1. 2H-AlN, substitutional scandium impurity at the aluminum site neighboring a hydrogen interstitial, charge 0, spin 1/2, about Cs symmetry, nucleus: H with 2 Al at 2.01 Å, 1 Sc at 2.03 Å and 3 N at 2.09 to 2.15 Å, part of the defect and with the most spin: DD-PBE0 on HSE06 geometries (remark: this charge is never the stable one) isotropic component of the ¹H hyperfine tensor 1086 MHz, ¹H anisotropic hyperfine constant b (A∥ = a + 2b) 2.35 MHz, integrated spin magnetization in the atom's Voronoi volume 0.523 electrons
2. HfZrO4 in #7, substitutional yttrium impurity at the hafnium site neighboring a hydrogen interstitial, polar orthorhombic phase, Hf and Zr in alternate (001) planes, charge -1, spin 1/2, about C1 symmetry, nucleus: H with 1 O at 1.02 Å, 1 Y at 2.41 Å, 1 Hf at 2.42 Å and 1 Zr at 2.57 Å, part of the defect, 2.57 Å from the atom with the most spin: DFT-HSE06 (remark: this charge is never the stable one) isotropic component of the ¹H hyperfine tensor 26.6 MHz, ¹H anisotropic hyperfine constant b (A∥ = a + 2b) 19.7 MHz, integrated spin magnetization in the atom's Voronoi volume 0.231 electrons, s-orbital spin population in the atom's PAW sphere 0.008 electrons, Np↑ − Np↓ in the atom's PAW sphere 0.014 electrons
3. 4H-SiC, substitutional vanadium impurity at the silicon site neighboring a hydrogen interstitial, 4H polytype, charge 0, spin 1, on the quasi-cubic site of Si, about Cs symmetry, nucleus: H with 1 C at 1.11 Å and 1 V at 1.74 Å, part of the defect, 1.74 Å from the atom with the most spin: DD-PBE0 on HSE06 geometries isotropic component of the ¹H hyperfine tensor -4.76 MHz, ¹H anisotropic hyperfine constant b (A∥ = a + 2b) 14.5 MHz, integrated spin magnetization in the atom's Voronoi volume 0.087 electrons
4. o-HfO2 in #29, substitutional titanium impurity at the hafnium site neighboring a hydrogen interstitial, charge +2, spin 1/2, about C1 symmetry, nucleus: H with 1 O at 0.97 Å, 1 Ti at 2.33 Å and 1 Hf at 2.48 Å, part of the defect, 3.38 Å from the atom with the most spin: DFT-HSE06 (remark: the electron may be partly the host's own) isotropic component of the ¹H hyperfine tensor -0.13 MHz, ¹H anisotropic hyperfine constant b (A∥ = a + 2b) 1.69 MHz, integrated spin magnetization in the atom's Voronoi volume 0.000 electrons